crystal	space group	system	functional	remark	result
(110)-oriented RhRuNbSc surface	F-43m	d_slab = 13.4 Å	r2SCAN-L	doubtful: it includes the strain energy of another functional's geometry	surface energy σ 1.67 J m-2
CoC4N2H4Cl2	-	As substituting for C in a sheet, 1 in 8	PBEsol	doubtful	WF 4.40 eV
(110)-oriented InZn2Mg3 surface	P4/mmm	d_slab = 6.9 Å	HSE06	-	calculated energy gap 0.00 eV
MgBeSe2	I-42d	(110) surface, 8.0 Å film	HSE06	-	conduction band minimum below the vacuum level 2.67 eV
PtPdCs4Te4	C2/m	-	BLYP	-	hole eff. mass (directional harmonic avg.) 1.349 m_0; energy relative to the composition-weighted average of Cs2PdTe2 and Cs2PtTe2 in their Immm forms 1.491 meV/atom
GaAlAuTi	Pmmm	-	PBEsol	-	DOS near EF (about ±0.4 eV) 0.484 states/eV per atom; energy relative to the composition-weighted average of TiAuAl2 and TiAuGa2 in their P4/mmm forms -1.850 meV/atom
(001)-oriented CuNi4Se8 surface	F-43m	d_slab = 14.8 Å	r2SCAN	-	WF 5.37 eV
Ga7Ag	Fm-3m	neutral Ag vacancy, 32-atom supercell	SOGGA	-	DOS near EF (about ±0.4 eV) 0.398 states/eV per atom